DFT results

When RbNaCdTe2 in I-4m2 is calculated with LDA, the mh* (harmonic average over directions) is 0.641 m₀. We ran r2SCAN on ZrHfGe2O8 in I-4m2 and found that its atomic volume is 12 Å³ per atom. When MoW2Si6 in Fmmm is calculated with optB88-vdW, the electronic density of states near the Fermi level (within about 0.2 eV) is 0.076 states/eV per atom. When vacancy-ordered double perovskite Cs2HfBr6 in Fm-3m is calculated with HSE06, the theoretical band gap is 4.5 eV. When La2InCuSi2 in P-6m2 is calculated with SCAN, the heat of formation is -0.6 eV/atom. When A15 Mo is calculated with PET-OMAD-S (machine-learned potential), the Voigt–Reuss–Hill shear modulus is 89.19 GPa, the isotropic Young's modulus in the Voigt–Reuss–Hill (VRH) scheme is 240.0 GPa, the elastic stiffness c11 is 437.6 GPa, the elastic stiffness c12 is 169.0 GPa, the elastic stiffness c44 is 67.42 GPa and the polycrystalline Poisson's ratio ν (Hill average) is 0.345. In the lab, Mo (Im-3m) shows a shear modulus of 120 GPa (polycrystal, arc-cast) and a Poisson's ratio of 0.3. In the lab, Mo (bcc, Im-3m) shows a Young's modulus of 324 GPa. When ordered MgTe0.5Se0.5 in P4/nmm (2 + 2 superlattice) is calculated with MS-PBEl, the heat of formation is -1.0 eV/atom. When Al2Ga2N3As in P3m1 (at 5 GPa) is calculated with LDA, the theoretical band gap is 0.0 eV. When RhAuCuZn in Pmmm is calculated with HSE06, the electronic density of states near the Fermi level (within about 0.2 eV) is 0.399 states/eV per atom and the Fermi-surface average of vF is 5.412 10⁵ m/s. We ran PBEsol on ordered Cd0.5Hg0.5Se in P4/mmm and found that its electronic density of states near the Fermi level (within about 0.4 eV) is 0.318 states/eV per atom and its highest zone-center phonon frequency of the computed cell is 165.7 cm-1. When InSc2YN in P4/mmm (+1.5% uniaxial strain along [110], other dimensions held) is calculated with r2SCAN, the theoretical band gap is 0.0 eV. We ran HSE06 on CuAuZnSnSe4 in I-4 and found that its theoretical lowest direct band-gap energy E_dir is 0.446 eV and its mh* (harmonic average over directions) is 0.180 m₀.